Within r2SCAN+rVV10, Zr(NEtMe)4 adsorbed on bare anatase TiO2(101) (0.52 intact molecules per nm²) (remark: not checked against measurements; partly dissociated, with a bond stretched by over 18%) is found to have an adsorption energy, defined as E(adsorbate/surface) − E(surface) − E(free adsorbate) of -3.27 eV.